Crystal	Symmetry	System	Method	Remark	γ_surf [J/m²]
ScGaO3	R-3	(11-20) surface, 5.2 Å film	LDA	doubtful: it includes the strain energy of another functional's geometry	1.6